{"formula": "NaAuSe", "sg": "P63/mmc", "xc": "PET-OMAD-S (machine-learned potential)", "volume [Å3/atom]": 22.5}
{"formula": "ordered TaW0.5Mo0.5Si4", "sg": "Cmm2", "xc": "PBEsol", "volume [Å3/atom]": 13.9}